With harmonic transition-state theory on rev-vdW-DF2, we obtain for the reaction Rh(acac)(CO)2* → Rh(CO)2* + acac* on Rh(111) precovered with 5.1 H per nm² (1.57 nm² cell, acac: acetylacetonate) (remark: this method missed its lab check on clean surfaces' barriers; DFT didn't follow the whole path; may be too fast, as any rise to the separated fragments isn't counted) a log10 k_fwd (s⁻¹) at 200 °C of 2.7, a log10 k_fwd (s⁻¹) at 300 °C of 4.5, a log10 k_fwd (s⁻¹) at 400 °C of 5.9 and a log10 γ (reaction probability per gas-phase collision with the surface, no blocking by the layer, 300 °C) of 0.0.

With harmonic transition-state theory on rev-vdW-DF2, we obtain for the β-Mo2N(001) surface reaction MoO2(NH)Br2(ad) + H(ad) → MoO2(NH)Br(ad) + HBr(ad) (Mo/N termination) (remark: this method missed its lab check on barriers; close to its periodic image, so may depend on the cell's size; only an estimate, as no saddle converged) a lg(kf/s⁻¹) at 200 °C, site-normalised, unit coverages of -3.6, a lg(kf/s⁻¹) at 300 °C, site-normalised, unit coverages of -0.5 and a lg(kf/s⁻¹) at 400 °C, site-normalised, unit coverages of 1.7.

With harmonic transition-state theory on r2SCAN+rVV10//rev-vdW-DF2, we obtain for the reaction (EtCp)* + O* → cyclo[C(CH2CH2)CHCHCHCH]* + OH* on Mo(110) (remark: the same calculation in rev-vdW-DF2 missed its lab check on barriers) a lg(kf/s⁻¹) at 200 °C, site-normalised, unit coverages of -0.4, a lg(kf/s⁻¹) at 300 °C, site-normalised, unit coverages of 1.8, a lg(kf/s⁻¹) at 400 °C, site-normalised, unit coverages of 3.3 and a log10 of the backward rate constant in site⁻¹ s⁻¹ at 300 °C and unit coverages of 6.8.

With harmonic transition-state theory on RPBE//rev-vdW-DF2, we obtain for the reaction acac* + HI* → Hacac* + I* on Ni(111) (Hacac: acetylacetone (enol), acac: acetylacetonate) a lg(kf/s⁻¹) at 200 °C, site-normalised, unit coverages of 11.4, a lg(kf/s⁻¹) at 300 °C, site-normalised, unit coverages of 11.7, a lg(kf/s⁻¹) at 400 °C, site-normalised, unit coverages of 11.8 and a log10 of the backward rate constant in site⁻¹ s⁻¹ at 300 °C and unit coverages of -1.0.

With harmonic transition-state theory on r2SCAN+rVV10//rev-vdW-DF2, we obtain for the reaction chd* → cyclo[CH2CHCHCHCHCH]* + H* on Ir(111) precovered with 11.6 F per nm² (1.03 nm² cell, chd: 1,3-cyclohexadiene) (remark: the same calculation in rev-vdW-DF2 missed its lab check on clean surfaces' barriers; may be too fast, as any rise to the separated fragments isn't counted) a log10 k_fwd (s⁻¹) at 200 °C of 9.7, a log10 k_fwd (s⁻¹) at 300 °C of 10.3 and a log10 k_fwd (s⁻¹) at 400 °C of 10.7.

Calculations on the reaction TiCp(NH)Cl2* → TiCpNCl2* + H* on N/Ti-terminated TiN(100) with harmonic transition-state theory on r2SCAN+rVV10//rev-vdW-DF2 (remark: the same calculation in rev-vdW-DF2 missed its lab check on barriers) yield a log10 k_fwd (s⁻¹) at 200 °C of 2.9, a log10 k_fwd (s⁻¹) at 300 °C of 4.6, a log10 k_fwd (s⁻¹) at 400 °C of 5.8 and a log10 of the backward rate constant in site⁻¹ s⁻¹ at 300 °C and unit coverages of 7.2.

With harmonic transition-state theory on RPBE//rev-vdW-DF2, we obtain for splitting of chemisorbed MoO2Cl2 into adsorbed MoO2Cl and a chlorine adatom on Si-terminated Mo5Si3(110) (remark: the barrier may be too low, as DFT didn't follow the whole path; it probably has a faster way to split) a log10 k_fwd (s⁻¹) at 200 °C of 11.3, a log10 k_fwd (s⁻¹) at 300 °C of 11.7, a log10 k_fwd (s⁻¹) at 400 °C of 12.0, a log10 of the backward rate constant in site⁻¹ s⁻¹ at 300 °C and unit coverages of 3.8 and a log₁₀ of the surface reaction probability per collision from the gas phase at 300 °C of -1.8.

With harmonic transition-state theory on r2SCAN+rVV10//rev-vdW-DF2, we obtain for the reaction CH2C(CH)CH* → CH2C(C)CH* + H* on Ru/Si-terminated CsCl-type RuSi(110) (remark: the same calculation in rev-vdW-DF2 missed its lab check on barriers) a log10 k_fwd (s⁻¹) at 200 °C of 6.9, a log10 k_fwd (s⁻¹) at 300 °C of 8.0, a log10 k_fwd (s⁻¹) at 400 °C of 8.7 and a log10 of the backward rate constant in site⁻¹ s⁻¹ at 300 °C and unit coverages of 10.7.

With harmonic transition-state theory on RPBE//rev-vdW-DF2, we obtain for the surface reaction NH3(ads) + Cl(ads) → NH2(ads) + HCl(ads) on Si-terminated C49 TiSi2(021) (a < c < b setting) a lg(kf/s⁻¹) at 200 °C, site-normalised, unit coverages of 5.3, a lg(kf/s⁻¹) at 300 °C, site-normalised, unit coverages of 6.7, a lg(kf/s⁻¹) at 400 °C, site-normalised, unit coverages of 7.7 and a log10 of the backward rate constant in site⁻¹ s⁻¹ at 300 °C and unit coverages of 8.2.

Calculations on the elementary step CH2NH* → CH2N* + H* at the Al/Rh-terminated (110) surface of RhAl with harmonic transition-state theory on RPBE//rev-vdW-DF2 yield a log10 k_fwd (s⁻¹) at 200 °C of 5.2, a log10 k_fwd (s⁻¹) at 300 °C of 6.6, a log10 k_fwd (s⁻¹) at 400 °C of 7.7, a log10 of the backward rate constant in site⁻¹ s⁻¹ at 300 °C and unit coverages of 2.7 and a log₁₀ of the surface reaction probability per collision from the gas phase at 300 °C of -6.9.

With harmonic transition-state theory on optB88-vdW//rev-vdW-DF2, we obtain for the elementary step CCHCCHCHCC* + * → CCHCHCCHC* + C* on Ru(0001) (remark: the same calculation in rev-vdW-DF2 missed its lab check on barriers) a log10 k_fwd (s⁻¹) at 200 °C of 1.0, a log10 k_fwd (s⁻¹) at 300 °C of 3.1, a log10 k_fwd (s⁻¹) at 400 °C of 4.6 and a log10 of the backward rate constant in site⁻¹ s⁻¹ at 300 °C and unit coverages of -2.8.

With harmonic transition-state theory on optB88-vdW//rev-vdW-DF2, we obtain for the reaction CH2NH* → CH2N* + H* on Si-terminated NiSi2(111) (remark: the same calculation in rev-vdW-DF2 missed its lab check on barriers) a log10 k_fwd (s⁻¹) at 200 °C of 2.4, a log10 k_fwd (s⁻¹) at 300 °C of 4.2, a log10 k_fwd (s⁻¹) at 400 °C of 5.5, a log10 of the backward rate constant in site⁻¹ s⁻¹ at 300 °C and unit coverages of 4.2 and a log₁₀ of the surface reaction probability per collision from the gas phase at 300 °C of -1.1.

Calculations on the reaction H2O* + Cl* → HCl* + OH* on Si-terminated tetragonal WSi2(112) with harmonic transition-state theory on RPBE//rev-vdW-DF2 (remark: a lower minimum lies just before the saddle) yield a lg(kf/s⁻¹) at 200 °C, site-normalised, unit coverages of 8.9, a lg(kf/s⁻¹) at 300 °C, site-normalised, unit coverages of 9.4 and a lg(kf/s⁻¹) at 400 °C, site-normalised, unit coverages of 9.8.

Calculations on splitting of chemisorbed AlH2F into adsorbed AlHF and a hydrogen adatom on Al-terminated RuAl(100) with harmonic transition-state theory on optB88-vdW//rev-vdW-DF2 (remark: the same calculation in rev-vdW-DF2 missed its lab check on barriers) yield a log10 k_fwd (s⁻¹) at 200 °C of 2.9, a log10 k_fwd (s⁻¹) at 300 °C of 4.8, a log10 k_fwd (s⁻¹) at 400 °C of 6.1, a log10 of the backward rate constant in site⁻¹ s⁻¹ at 300 °C and unit coverages of 8.5 and a log₁₀ of the surface reaction probability per collision from the gas phase at 300 °C of 0.0.

Calculations on CCN* dissociation into CN* and C* on the Si-terminated Mo3Si(110) surface with harmonic transition-state theory on rev-vdW-DF2 (remark: this method missed its lab check on barriers) yield a log10 k_fwd (s⁻¹) at 200 °C of -2.8, a log10 k_fwd (s⁻¹) at 300 °C of 0.1, a log10 k_fwd (s⁻¹) at 400 °C of 2.2 and a log10 of the backward rate constant in site⁻¹ s⁻¹ at 300 °C and unit coverages of 7.8.

With harmonic transition-state theory on RPBE//rev-vdW-DF2, we obtain for the elementary step SiICH2CHCH2* → SiCH2CHCH2* + I* at the Ni/Si-terminated (111) surface of NiSi (remark: the surface itself rearranges; the saddle has no imaginary mode on a rigid slab) a log10 k_fwd (s⁻¹) at 200 °C of 11.7, a log10 k_fwd (s⁻¹) at 300 °C of 11.9 and a log10 k_fwd (s⁻¹) at 400 °C of 11.9.